Formula & Symmetry & System & Method & Remark & Result \\
\hline
SnGeSSe3 & P3m1 & -2.4% biaxial strain in the (0001) plane, other dimensions held & r2SCAN+D3(BJ) & - & energy relative to the unstrained cell 15.30 meV/atom; mean in-plane stress, positive in tension -4.447 GPa \\
monoclinic ordered Sn0.25Si0.75O2 & C2, #5 & +1.5% [010] uniaxial strain & SevenNet-0 (machine-learned potential) & - & energy relative to the unstrained cell 0.351 meV/atom; uniaxial stress, positive in tension 0.474 GPa \\
monoclinic In2Al2NAs3 & Pm, #6 & -2.4% [100] uniaxial strain & SevenNet-0 (machine-learned potential) & - & energy relative to the unstrained cell 1.255 meV/atom; uniaxial stress, positive in tension -0.723 GPa \\
monoclinic NbWV2O8 & P2/m, #10 & +1.5% [100] uniaxial strain, lateral dimensions fixed & MACE-MPA-0 (machine-learned potential) & doubtful: it relaxed to a cell whose proportions differ from the given one's by over 8% & energy relative to the unstrained cell 1.678 meV/atom; uniaxial stress, positive in tension 3.057 GPa \\
L12 LaPd3 & Pm-3m, #221 & ε_biax = -2% in the (001) plane & PET-MAD-S 1.6 (machine-learned potential) & - & energy relative to the unstrained cell 8.395 meV/atom; mean in-plane stress, positive in tension -3.774 GPa \\
tetragonal dihafnium nitride & P42/mnm, #136 & +2% [001] uniaxial strain & CHGNet 0.3.0 (machine-learned potential) & - & energy relative to the unstrained cell 2.448 meV/atom; uniaxial stress, positive in tension 2.309 GPa \\
tetragonal SnSi2Ge3 & I-4m2, #119 & ε_biax = +3% in the (001) plane & PBE & doubtful & energy relative to the unstrained cell 14.59 meV/atom \\
monoclinic YSc4N5 & C2/m, #12 & +2% biaxial (001) strain at constant perpendicular cell length & PBEsol & - & energy relative to the unstrained cell 13.33 meV/atom; mean in-plane stress, positive in tension 9.001 GPa \\
wurtzite cadmium sulfide & - & -1.2% [0001] uniaxial strain & PBEsol & - & energy relative to the unstrained cell 0.721 meV/atom; uniaxial stress, positive in tension -0.770 GPa \\
rhombohedral Ga2ScInO6 & R3, #146 & ε_biax = -3% in the (0001) plane & PBEsol & - & energy relative to the unstrained cell 24.53 meV/atom; mean in-plane stress, positive in tension -12.38 GPa \\
Ge2CO2 & I-4m2 & -3% biaxial strain in the (001) plane & PBE+D3 & - & energy relative to the unstrained cell 20.59 meV/atom; mean in-plane stress, positive in tension -9.061 GPa \\
trigonal ordered In0.5Al0.5N & P3m1, #156 & +1% [0001] uniaxial strain & PBE & - & energy relative to the unstrained cell 0.974 meV/atom; uniaxial stress, positive in tension 2.618 GPa \\
zinc-blende InP & F-43m & +2% biaxial strain in the (001) plane, other dimensions held & GFN1-xTB (tight binding) & - & energy relative to the unstrained cell 9.259 meV/atom; mean in-plane stress, positive in tension 2.653 GPa \\
tetragonal ReMoO6 & P4/mmm, #123 & ε_biax = +2% in the (001) plane & CHGNet 0.3.0 (machine-learned potential) & - & energy relative to the unstrained cell 13.64 meV/atom; mean in-plane stress, positive in tension 7.764 GPa \\
orthorhombic aluminum titanate & Cmc21, #36 & +3% [010] uniaxial strain, lateral dimensions fixed & rigid-ion Morse (force field) & - & energy relative to the unstrained cell 9.194 meV/atom; uniaxial stress, positive in tension 9.381 GPa \\
orthorhombic VMoCo2Si2 & Pmn21, #31 & +1.5% biaxial (001) strain at constant perpendicular cell length & PBEsol & doubtful & energy relative to the unstrained cell 9.113 meV/atom \\
orthorhombic ordered Pb2Hf0.5Zr0.5SnO6 & Amm2, #38 & ε_biax = +0.5% in the (100) plane & PET-OMAD-S (machine-learned potential) & - & energy relative to the unstrained cell 0.562 meV/atom; mean in-plane stress, positive in tension 1.278 GPa \\
monoclinic TiPt2NiSi4 & Pm, #6 & +2.25% [010] uniaxial strain & MACE-MPA-0 (machine-learned potential) & - & energy relative to the unstrained cell 1.499 meV/atom; uniaxial stress, positive in tension 1.440 GPa \\
trigonal ordered Mg0.25Cd0.25Zn0.5O & P3m1, #156 & ε_biax = +1.5% in the (0001) plane & MACE-MPA-0 (machine-learned potential) & - & energy relative to the unstrained cell 2.801 meV/atom; mean in-plane stress, positive in tension 2.189 GPa \\
orthorhombic gallium & Cmce, #64 & ε_biax = -3% in the (001) plane & PET-OMAD-S (machine-learned potential) & - & energy relative to the unstrained cell 12.19 meV/atom; mean in-plane stress, positive in tension -3.546 GPa \\
wurtzite gallium nitride & P63mc, #186 & ε_biax = +2% in the (0001) plane & RPBE+D3 & - & energy relative to the unstrained cell 10.87 meV/atom; mean in-plane stress, positive in tension 7.316 GPa \\
Re3Te2Se2Br & - & sheet, +1% biaxial strain in its plane & SevenNet-0+D3(BJ) (machine-learned potential) & - & energy relative to the unstrained cell 1.116 meV/atom; mean in-plane stress, positive in tension 0.622 N/m \\
rhombohedral TiSi4C5 & R3m, #160 & +2.4% biaxial (11-20) strain at constant perpendicular cell length & PBE & - & energy relative to the unstrained cell 19.07 meV/atom; mean in-plane stress, positive in tension 11.11 GPa \\
thortveitite-type indium disilicate & - & ε_biax = -1% in the (001) plane & PBE & - & energy relative to the unstrained cell 1.544 meV/atom; mean in-plane stress, positive in tension -2.016 GPa \\
trigonal ordered In0.75Ga0.25Se0.75S0.25 & P3m1, #156 & ε_biax = -1% in the (0001) plane & PET-OMAD-S+D3(BJ) (machine-learned potential) & - & energy relative to the unstrained cell 1.515 meV/atom; mean in-plane stress, positive in tension -0.970 GPa \\
rutile SnO2 & P42/mnm & +0.75% uniaxial strain along [001] & rigid-ion Morse (force field) & - & energy relative to the unstrained cell 0.724 meV/atom; uniaxial stress, positive in tension 2.581 GPa \\
Mo4SeTe7 & Pm & -0.8% biaxial strain in the (001) plane & rev-vdW-DF2 & - & energy relative to the unstrained cell 1.654 meV/atom; mean in-plane stress, positive in tension -1.277 GPa \\
hexagonal Ru9Rh & P-6m2, #187 & +2.4% biaxial (0001) strain at constant perpendicular cell length & PET-OMat-S (machine-learned potential) & - & energy relative to the unstrained cell 31.85 meV/atom; mean in-plane stress, positive in tension 14.29 GPa \\
alpha-quartz silica & P3121, #152 & +2.4% biaxial (0001) strain at constant perpendicular cell length & non-SCC DFTB (tight binding) & - & energy relative to the unstrained cell 3.217 meV/atom; mean in-plane stress, positive in tension 1.664 GPa \\
orthorhombic ordered Cd0.25Hg0.75S0.25Te0.75 & Pmm2, #25 & +2.25% [100] uniaxial strain & LDA & - & energy relative to the unstrained cell 2.021 meV/atom; uniaxial stress, positive in tension 0.867 GPa \\
rhombohedral ordered InP0.25As0.75 & R3m, #160 & +4.5% biaxial (0001) strain at constant perpendicular cell length & PET-OMat-S (machine-learned potential) & - & energy relative to the unstrained cell 39.65 meV/atom; mean in-plane stress, positive in tension 4.393 GPa \\
51R-SiC & R3m & -0.8% biaxial strain in the (0001) plane & Tersoff (force field) & - & energy relative to the unstrained cell 2.486 meV/atom; mean in-plane stress, positive in tension -4.884 GPa \\